Simulation summary

| crystal | space group | method | average QTAIM charge of Li [e] | average QTAIM charge of Ru [e] | average QTAIM charge of H [e] |
|---|---|---|---|---|---|
| lithium ruthenium hydride Li6RuH8 | Fm-3m | r²SCAN | 0.88 | 0.06 | -0.66 |